formula; symmetry; case; theory; remark; ionization potential (IP) [eV]
MgHgTe₂(112̄0); #160; 6.9 Å thick; HSE06@PBE; -; 5.67
CuPt-ordered GaAlAs₂(112̄0); -; 8.1 Å thick; HSE06@PBE; -; 5.52
SnPt₂S₃Se₃; -; Va_S (q = 0) defect (site 3 of 3) in a sheet, supercell of 27 atoms; DFT (PBE); doubtful; 4.70
zinc blende CdO(110); -; 10.6 Å thick; DFT (PBE); -; 5.66